[MACE-MPA-0 (machine-learned potential)] ordered Ag2Si0.5Ge0.5Te3 (Cm, monoclinic): Voigt–Reuss–Hill shear modulus = 8.52 GPa, isotropic Young's modulus in the Voigt–Reuss–Hill (VRH) scheme = 23.51 GPa, ν (Hill average) = 0.381, longitudinal sound velocity vl (polycrystalline) = 2.813 km s⁻¹, transverse sound velocity vt of the polycrystalline aggregate = 1.235 km s⁻¹, θD from the mean sound velocity = 130.5 K
[PBEsol] barium hafnium platinum oxide (Ba2HfPtO6) (Fm-3m, cubic): Voigt–Reuss–Hill shear modulus = 99.75 GPa, isotropic Young's modulus in the Voigt–Reuss–Hill (VRH) scheme = 253.0 GPa, elastic tensor component C11 = 368.9 GPa, elastic tensor component C12 = 88.24 GPa, elastic tensor component C44 = 79.15 GPa
[PET-OMat-S (machine-learned potential)] Ti2Si3C5 (Imm2, orthorhombic): Voigt–Reuss–Hill shear modulus = 87.63 GPa, isotropic Young's modulus in the Voigt–Reuss–Hill (VRH) scheme = 226.1 GPa, ν (Hill average) = 0.290, longitudinal sound velocity vl (polycrystalline) = 9.274 km s⁻¹, transverse sound velocity vt of the polycrystalline aggregate = 5.042 km s⁻¹, θD from the mean sound velocity = 740.6 K
[PET-OMat-S+D3(BJ) (machine-learned potential)] Al3PAsSb (C2221, orthorhombic): Voigt–Reuss–Hill shear modulus = 37.26 GPa, isotropic Young's modulus in the Voigt–Reuss–Hill (VRH) scheme = 94.86 GPa, ν (Hill average) = 0.273, HV (empirical estimate) = 5.626 GPa, longitudinal sound velocity vl (polycrystalline) = 5.756 km s⁻¹, transverse sound velocity vt of the polycrystalline aggregate = 3.216 km s⁻¹
[MACE-MPA-0 (machine-learned potential)] Ti4C2PSe (P-6m2, hexagonal): Voigt–Reuss–Hill shear modulus = 117.0 GPa, isotropic Young's modulus in the Voigt–Reuss–Hill (VRH) scheme = 286.9 GPa, elastic tensor component C11 = 313.8 GPa, elastic tensor component C12 = 88.44 GPa, elastic tensor component C13 = 116.9 GPa, elastic tensor component C33 = 300.5 GPa
[PBEsol] cesium silver yttrium chloride (CsAg2YCl6) (R-3, rhombohedral): Voigt–Reuss–Hill shear modulus = 4.84 GPa, isotropic Young's modulus in the Voigt–Reuss–Hill (VRH) scheme = 13.04 GPa, elastic tensor component C11 = 24.23 GPa, elastic tensor component C12 = 12.64 GPa, elastic tensor component C13 = 8.43 GPa
[MACE-MPA-0 (machine-learned potential)] LiCa2SbO (P4/mmm, tetragonal): Voigt–Reuss–Hill shear modulus = 44.93 GPa, isotropic Young's modulus in the Voigt–Reuss–Hill (VRH) scheme = 106.8 GPa, elastic tensor component C11 = 110.0 GPa, elastic tensor component C12 = 33.65 GPa, elastic tensor component C13 = 34.28 GPa, elastic tensor component C33 = 91.71 GPa
[PBEsol] In4AlSb5 (I-4m2): Voigt–Reuss–Hill shear modulus = 22.01 GPa, isotropic Young's modulus in the Voigt–Reuss–Hill (VRH) scheme = 56.70 GPa, elastic tensor component C11 = 78.30 GPa, elastic tensor component C12 = 21.28 GPa, elastic tensor component C13 = 34.59 GPa, elastic tensor component C33 = 63.56 GPa